optB88-vdW//rev-vdW-DF2 run on scission of chemisorbed CH2 into adsorbed CH and adsorbed H on CsCl-type RuSi(110) with Ru/Si termination (remark: the same calculation in rev-vdW-DF2 missed its lab check) finished: Ea from the adsorbed reactant = 0.27 eV
optB88-vdW//rev-vdW-DF2 run on surface decomposition of W(OH)F4* to WOF4* + H* on the Si termination of tetragonal-phase WSi2(112) (remark: the same calculation in rev-vdW-DF2 missed its lab check) finished: Ea from the adsorbed reactant = 1.43 eV
optB88-vdW//rev-vdW-DF2 run on AlH2(N(CH3)2)(ads) → AlH2(ads) + N(CH3)2(ads) on RhAl(110) (Al/Rh-terminated) (remark: the same calculation in rev-vdW-DF2 missed its lab check) finished: Ea from the adsorbed reactant = 0.81 eV, transition-state level on the energy profile, with the gas-phase reactant as zero = -2.21 eV
RPBE//rev-vdW-DF2 run on CH3CH* dissociation to CH3* + CH* on CoSi2(111)-Si finished: Ea from the adsorbed reactant = 2.05 eV